formula  case  functional  remark  0 K thermochemical threshold energy [eV]
gas-phase dissociative ionization e⁻ + SiHMe2Cl → SiHMeCl + CH3⁺ + 2 e⁻  -  PBE0-D3(BJ)//ωB97X-D3(BJ)  not checked against measurements  13.78
gas-phase dissociative ionization e⁻ + n-C6H14 → CH3CHCH2CH2CH2CH3⁺ + H + 2 e⁻  parent molecule: hexane  ωB97M-V//ωB97X-D3(BJ)  -  11.06